Calculated properties

* Mo3CsO8 (No. 164): hybrid DFT (HSE06) largest atom-resolved magnetic moment 1.53 Bohr magnetons, magnetization 0.00 T, energy of the lowest non-ferromagnetic order relative to the ferromagnetic state -33 meV per magnetic atom
* WK2Br6 (No. 225): DFT-PBE formation enthalpy -1.04 eV atom⁻¹; vs lab value: WK2Br6 (phase not stated): formation enthalpy -1085 kJ/mol (single crystal, 298 K)